Calculated properties

r²SCAN run on amorphous Ga-Zn oxide (Ga:Zn = 1:5), Zn atom (bonded to 4 O; 3.33 Å from the defect) at an O vacancy holding one H (charge -1; as H on metal; the missing O was bonded to 1 Ga and 2 Zn; nearest metals Ga at 1.5 Å, Zn at 1.5 Å, Zn at 1.9 Å, Zn at 3.1 Å and Zn at 3.2 Å) (remark: such values missed their lab check; a learned potential made the glass; it may ionize in a larger cell; metals trap two of the electrons, and in HSE06 such forms are almost never as stable as charge +1) finished: C_Q(⁶⁷Zn) = -25.2 MHz, asymmetry parameter of the nuclear quadrupole interaction = 0.80